DFT results

| Formula | Symmetry | System | Functional | Result |
|---|---|---|---|---|
| alpha-PbO2-type GeO2 | Pbcn | (010) surface, ending in 2 O over Ge, from the bulk band edges | r2SCAN | E_vac − E_VBM 8.27 eV |
| Mg2ZnO3 | Cmc21 | Al_{Mg} center | r²SCAN with HSE06 band edges | (1+/0) level relative to the valence band maximum 4.19 eV; (1+/0) level's depth below the conduction band minimum 0.11 eV |